DFT results

MnGa$_2$TeO$_8$ (No. 65)
functional: r2SCAN+U
Te 5s orbital occupancy per atom: 0.7
mean energy of the filled tellurium 5s states measured from the valence band edge: -10.28 eV
Te 5p orbital occupancy per atom: 1.2
mean energy of the filled tellurium 5p states measured from the valence band edge: -6.20 eV
O 2p orbital occupancy per atom: 4.9
mean energy of the filled oxygen 2p states measured from the valence band edge: -3.08 eV

K$_2$Cu$_2$MnCl$_6$ (No. 12)
functional: r2SCAN+U+rVV10
K 3p orbital occupancy per atom: 6.0
mean energy of the filled potassium 3p states measured from the valence band edge: -13.49 eV
Cu 3d orbital occupancy per atom: 9.8
mean energy of the filled copper 3d states measured from the valence band edge: -0.96 eV
Mn 3d orbital occupancy per atom: 5.2
mean energy of the filled manganese 3d states measured from the valence band edge: -4.03 eV